monoclinic Ta₂W₃Mo₂ (C2/m), Mo_W (q = 0) center (8-fold site), 28-atom cell, from the pure elements by HSE06 (remark: doubtful: it includes the strain energy of another functional's geometry) => formation energy E_f -0.1 eV